{"formula": "Cd₅FeY", "sg": "No. 123", "xc": "MGGAC", "remark": "not the ground state", "density of states within about 0.4 eV of the Fermi level [states/eV per atom]": 0.615, "largest spin moment on one atom [μB]": 2.896}